First-principles data

Compound	Space group	Case	Method	Remark	Result
wurtzite GaN	P63mc	Cd_Ga–Sc_Ga center, charge 0, spin 1/2, about Cs symmetry, nucleus: Ga with 4 N at 1.93 to 1.95 Å, 1.95 Å from the atom with the most spin	DD-PBE0 on HSE06 geometries	-	⁶⁹Ga nuclear quadrupole coupling eQV_zz/h 14.2 MHz; site spin magnetisation (Voronoi-cell integration) -0.005 electrons
β-Ga2O3	-	Li_Ga–Li_i center, charge 0, spin 1/2, on the Ga site with 4 O at a mean 1.84 Å, about C1 symmetry, nucleus: Ga with 4 O at 1.81 to 1.88 Å, 1.88 Å from the atom with the most spin	HSE06	a lower, rearranged state exists	⁶⁹Ga nuclear quadrupole coupling eQV_zz/h -24.9 MHz; asymmetry of the EFG tensor 0.74; site spin magnetisation (Voronoi-cell integration) -0.005 electrons; atomic s spin population ρs (PAW sphere) -0.005 electrons; p contribution to the site's PAW-sphere spin magnetisation -0.009 electrons; d-orbital spin population in the atom's PAW sphere 0.005 electrons